First-principles data

* La₄LuSc₃O₁₂ [P1̄]: r2SCAN atomic volume 13.7 Å^3/atom